Computed values

Task: estimate the ωB97M-V//ωB97X-D3(BJ) result for the gas-phase dissociation SiH2Me⁺ → SiH2 + CH3⁺ (remark: not checked against measurements).
Answer: ΔE_diss(0 K) 5.20 eV

Task: estimate the ωB97M-V//ωB97X-D3(BJ) result for the gas-phase dissociation CHCl2Br⁻ (in loosely held pieces) → CCl2Br⁻ + H (remark: not checked against measurements).
Answer: ΔE_diss(0 K) 3.13 eV

Q: What does ωB97M-V//ωB97X-D3(BJ) give for the gas-phase dissociation ZnMe(StBu)⁻ → ZnMe + StBu⁻ (remark: not checked against measurements)?
A: The ΔE_diss(0 K) is 1.46 eV.

Task: estimate the ωB97M-V//ωB97X-D3(BJ) result for loss of Cl⁻ from gaseous ScCl₃(OH₂)⁻ to give ScCl₂(OH₂) (remark: not checked against measurements).
Answer: ΔE_diss(0 K) 2.63 eV

Q: What does ωB97M-V//ωB97X-D3(BJ) give for the gas-phase dissociation Ta(NEt)I3⁻ → TaI3⁻ + NEt (remark: not checked against measurements; the double hybrid and the other functionals disagree)?
A: The ΔE_diss(0 K) is 5.96 eV.

Q: What does ωB97M-V//ωB97X-D3(BJ) give for the gas-phase dissociation SeCl(NHMe)⁺ → SeCl⁺ + NHMe (remark: not checked against measurements)?
A: The ΔE_diss(0 K) is 3.37 eV.

Q: What does ωB97M-V//ωB97X-D3(BJ) give for the gas-phase dissociation SiCl2(SMe2)⁻ (in loosely held pieces) → SiCl2⁻ + Me2S (remark: not checked against measurements)?
A: The ΔE_diss(0 K) is 0.33 eV.

Task: estimate the ωB97M-V//ωB97X-D3(BJ) result for the gas-phase dissociation SiCl2(OH2)⁺ → SiCl2 + H2O⁺ (remark: not checked against measurements).
Answer: ΔE_diss(0 K) 4.68 eV

Q: What does ωB97M-V//ωB97X-D3(BJ) give for the gas-phase dissociation Sn(OMe)4⁻ → Sn(OMe)3 + OCH3⁻ (remark: not checked against measurements)?
A: The ΔE_diss(0 K) is 2.74 eV.

Task: estimate the ωB97M-V//ωB97X-D3(BJ) result for bond cleavage in isolated PH(NH₂)⁻ giving PH + NH₂⁻ (remark: not checked against measurements).
Answer: ΔE_diss(0 K) 3.27 eV

Q: What does ωB97M-V//ωB97X-D3(BJ) give for the dissociation of Co(CO)₂(NO)(PH₃)⁺ into Co(CO)(NO)(PH₃)⁺ and CO in the gas phase (remark: not checked against measurements; far from the other functionals; spin-contaminated)?
A: The ΔE_diss(0 K) is 0.88 eV.

Task: estimate the ωB97M-V//ωB97X-D3(BJ) result for the gas-phase dissociation Sn(NHMe)(NEtMe)⁺ → Sn(NEtMe)⁺ + NHMe (remark: not checked against measurements).
Answer: ΔE_diss(0 K) 1.85 eV